DFT results

compound  system  theory  remark  average ICOHP of the H-N bonds for added H coordinated to 1 N [eV]  average covalent bond order ICOBI between H and N for newly added H bonded to 1 N
GaN(10-10), with one NH2 on each top Ga and one H on each top N, after adsorbing 8.1 HCl per nm²  0.99 nm² cell  r²SCAN+rVV10  from a provisional projection  -8.48  0.80